WMo (Cmmm), (001) facet by the study of adsorption in BEEF-vdW (on RPBE's structures) → spread of the adsorption energy of O over BEEF-vdW's ensemble 0.21 eV, spread of the adsorption energy of N over BEEF-vdW's ensemble 0.19 eV, spread of the adsorption energy of N less that of O over BEEF-vdW's ensemble 0.26 eV